Calculated properties

Task: estimate the optB88-vdW//rev-vdW-DF2 result for atomic O adsorbed on Ir(111) precovered with 1.9 hfac per nm² (1.61 nm² cell, hfac: hexafluoroacetylacetonate) (remark: the same calculation in rev-vdW-DF2 missed its lab check on clean surfaces).
Answer: formation energy referenced to gas-phase H$_2$O and H$_2$ 0.53 eV

Q: What does rev-vdW-DF2 give for IrCl on Al/Ir-terminated IrAl(110) with 3.9 preadsorbed I atoms/nm² (1.02 nm² cell) (remark: this method missed its lab check on clean surfaces)?
A: The energy of formation from Ir(s), HCl(g) and H$_2$(g) is 0.44 eV and the change in adsorption energy relative to the clean surface (positive = weaker binding) is 0.30 eV.

Q: What does DFT-HSE06 give for interstitial H near SiO$_2$ on polar GaN faces (1.8 Å into the amorphous SiO2 from interface 1, the Ga face, (0001), of GaN against SiO2, bonded to 1 O at charge +1, bonded to 1 Si at charge -1, Fermi level at the VBM of GaN, against H2 molecules) (remark: one site in one model; includes a wider rearrangement of the stack; not checked against measurements)?
A: The defect formation energy in charge state -1 is 3.20 eV.

Q: What does DFT-r2SCAN give for O_i near the SiO$_2$/4H-SiC(11-20) interface (0.4 Å into the amorphous SiO2 from interface 2, bonded to 1 C + 2 Si at charge 0, bonded to 2 Si at charge -2, Fermi level at the VBM of 4H-SiC, against O2 molecules) (remark: one site in one model; its rebonding leaves an atom further out short of a bond; not checked against measurements)?
A: The defect formation energy in charge state -2 is 3.31 eV.

Task: estimate the RPBE//rev-vdW-DF2 result for hydrogen adatom on CO-precovered molybdenum (110) (10.7 × 10¹⁴ CO per cm²) (1.12 nm² cell) (remark: the same calculation in rev-vdW-DF2 missed its lab check on clean surfaces).
Answer: formation energy with H$_2$(g) as the reference state -0.29 eV and change in adsorption energy relative to the clean surface (positive = weaker binding) 0.29 eV

Task: estimate the HISS result for interstitial O near the interface of amorphous HfO2 on amorphous Al2O3 (0.3 Å into the amorphous Al2O3 from interface 2, bonded to 2 Al + 1 Hf at charge 0, bonded to 2 Al + 1 Hf at charge -2, Fermi level at the VBM of amorphous HfO2, against O2 molecules) (remark: one site in one model; includes a wider rearrangement of the stack; the defect moves or rebonds away from this site; not converged with the cell's size; not checked against measurements).
Answer: defect formation energy in charge state -2 5.21 eV

Q: What does optB88-vdW//rev-vdW-DF2 give for adsorbed CH$_2$CH$_2$OH on Ru(0001) bearing 1.3 preadsorbed 2,4-dimethylpentadienyl (dmpd) groups per nm² (1.59 nm² cell, dmpd: 2,4-dimethylpentadienyl) (remark: the same calculation in rev-vdW-DF2 missed its lab check on clean surfaces)?
A: The formation energy (gas-phase references: CH$_4$, H$_2$O, H$_2$) is 1.28 eV.

Q: What does DD-PBE0 give for Cl interstitial in an amorphous In-Ga mixed oxide (In:Ga = 1:1 by moles of metal) (at a site where it rests at charge -1 as a chloride ion, with Cl bonded to In at 2.46 Å, In at 2.66 Å, Fermi level at the conduction band minimum, against ½Cl2) (remark: a learned potential made the glass; not checked against measurements; one site in one model)?
A: The formation energy in charge state -1 is -0.42 eV.

Q: What does r²SCAN+rVV10//rev-vdW-DF2 give for atomic Si adsorbed on Si-terminated tetragonal MoSi2(112) precovered with 14.5 O per nm² (1.24 nm² cell) (remark: the same calculation in rev-vdW-DF2 missed its lab check on clean surfaces; the surface itself rearranges; the layer rearranges into a higher form than its reference, and a lower one may exist; the layer has a lower arrangement that the search missed; may include a further rebuilding of the surface)?
A: The formation energy referenced to gas-phase SiH$_4$ and H$_2$ is 0.84 eV and the change in adsorption energy relative to the clean surface (positive = weaker binding) is 0.91 eV.

Q: What does RPBE//rev-vdW-DF2 give for SiH$_2$I adsorbate on the Si-terminated (011) surface of PtSi (axis setting b < a < c) precovered with 6.3 I atoms per nm² (1.58 nm² cell) (remark: the same calculation in rev-vdW-DF2 missed its lab check on clean surfaces; the surface itself rearranges)?
A: The formation energy (gas-phase references: SiH$_4$, HI, H$_2$) is 0.75 eV and the change in adsorption energy relative to the clean surface (positive = weaker binding) is 1.97 eV.

Q: What does RPBE//rev-vdW-DF2 give for AlHF adsorbed on the Al/Ru-terminated RuAl(110) surface (remark: the same calculation in rev-vdW-DF2 missed its lab check)?
A: The ΔE$_f$ vs. Al(s) and HF(g) is -3.11 eV.

Task: estimate the HISS result for interstitial H near the interface of amorphous La2O3 on amorphous HfO2 (3.8 Å into the amorphous HfO2 from interface 1, bonded to 1 O at charge +1, bonded to 2 Hf + 2 La at charge -1, Fermi level at the VBM of amorphous La2O3, against H2 molecules) (remark: one site in one model; its depth differs with its charge; not checked against measurements).
Answer: defect formation energy in charge state +1 -2.85 eV and defect formation energy in charge state -1 4.20 eV